compound, case, theory, remark, result
oxygen vacancy with an added fluorine atom near the interface of orthorhombic Hf0.5Zr0.5O2(100) deposited on amorphous SiO2, 1.9 Å from interface 1 on the amorphous SiO2 side, DFT-HSE06, one site in one model; not checked against measurements, binding energy (positive if bound) relative to interstitial F 5.9 Å into the amorphous SiO2 (Fermi level at mid-gap of orthorhombic Hf0.5Zr0.5O2) 2.67 eV; binding energy (positive if bound) relative to interstitial F 5.9 Å into the amorphous SiO2 (Fermi level at the CBM of orthorhombic Hf0.5Zr0.5O2) 1.57 eV
Si dangling bond (backed by three O) with added F near the interface of nitrided SiO2 on Si0.75Ge0.25(110) strained to Si, 6.1 Å from interface 1 on the amorphous SiO2 side, DFT-r2SCAN, "one site in one model; the site was built around H, so may be tight; a lower structure may be missing; not checked against measurements", "F binding energy (positive if bound) relative to interstitial F 5.9 Å into amorphous SiO2, Fermi level at the VBM of Si0.75Ge0.25 3.57 eV; F passivation (binding) energy vs. interstitial F at 5.9 Å depth in amorphous SiO2, E_F − E_V = E_g/2 in Si0.75Ge0.25, positive if bound 3.30 eV; binding energy of F relative to an interstitial F 5.9 Å into the amorphous SiO2, E_F at the conduction-band minimum of Si0.75Ge0.25 (positive = bound) 3.02 eV"